| Compound | Symmetry | Theory | Result |
|---|---|---|---|
| monoclinic Li3PaPu2Se6 | C2/m | DFT (r2SCAN) | Pa-6d N(E_F) per eV per Pa atom 0.32; Pa-5f N(E_F) per eV per Pa atom 0.72; Pu-6d N(E_F) per eV per Pu atom 0.18; Pu-5f N(E_F) per eV per Pu atom 3.34; Se-4p N(E_F) per eV per Se atom 0.029 |
| trigonal Y3Te2S | P-3m1 | r²SCAN+rVV10 | ⟨V_Bader⟩(Y) 16.7 Å^3; ⟨V_Bader⟩(Te) 39.3 Å^3; ⟨V_Bader⟩(S) 28.0 Å^3 |
| hexagonal Hf6BBi2 | P-62m | DFT (r2SCAN) | plasma frequency ω_p 2.11 eV; v_F,rms 3.46 ×10⁵ m/s; ρ·λ 40.0 ×10⁻¹⁶ Ω m²; plasma frequency along the direction where it is lowest 1.07 eV; maximum plasma energy ħω_p 3.33 eV; electrical resistivity times electron mean free path (ρ·λ) for transport along the best axis 16.2 ×10⁻¹⁶ Ω m² |
| hexagonal LaPrH2Cl4 | P-6m2 | r²SCAN+rVV10 | electron density-of-states effective mass 6.6 m₀; conduction band effective density of states N_c at 300 K 4.3e+20 per cm³; CB1–CB2 separation 0.11 eV; hole effective mass m_h* 5.7 m₀; hole DOS effective mass 5.8 m₀; effective valence band density of states (300 K) 3.5e+20 per cm³ |
| hexagonal LaIrAs | P63/mmc | DFT (r2SCAN) | ⟨V_Bader⟩(La) 20.9 Å^3; ⟨V_Bader⟩(Ir) 24.8 Å^3; ⟨V_Bader⟩(As) 20.9 Å^3 |
| monoclinic Sr2P3 | P21/c | r²SCAN+rVV10 | ⟨V_Bader⟩(Sr) 19.2 Å^3; ⟨V_Bader⟩(P) 28.1 Å^3 |
| orthorhombic Fe14ZnGe | Cmmm | DFT (r2SCAN) | magnetisation μ_0M 2.23 T; spin polarisation at the Fermi level -33 % |
| orthorhombic ordered RbI0.75Br0.25 | Cmmm | hybrid DFT (HSE06) | calculated energy gap 4.9 eV |